DFT results

monoclinic Na3YBr6 in P21/c by HSE06 → theoretical band gap Eg 5.5 eV
monoclinic BaSr2Mn2O6(SeO3) in P21 by HSE06 → theoretical band gap Eg 3.9 eV
Zr2IrAu3 in Amm2 by r²SCAN → theoretical band gap Eg 0.0 eV
trigonal Zr3C2Bi2 in P-3m1 by r²SCAN → theoretical band gap Eg 0.0 eV
orthorhombic Na2PdPtIn in Imm2 by r²SCAN+rVV10 → theoretical band gap Eg 0.0 eV
rhombohedral BO in R-3m by HSE06 → theoretical band gap Eg 5.0 eV
orthorhombic Tl2TiO3 in Cmcm by r²SCANh → theoretical band gap Eg 2.8 eV
ilmenite-type LiTaO3 in R-3 by HSE06 → theoretical band gap Eg 6.1 eV [experiment: LiTaO3 (R3c): band gap 4.7 eV]
monoclinic Re2TcI9 in P21/m by HSE06 → theoretical band gap Eg 1.2 eV
monoclinic LuP2O2N3 in P21/c by HSE06 → theoretical band gap Eg 4.8 eV
Rb2K5Li5Ba5Zn6GeF36 in Cm by HSE06 → theoretical band gap Eg 5.5 eV
tetragonal BaAgTeF in P4/nmm by HSE06 → theoretical band gap Eg 2.5 eV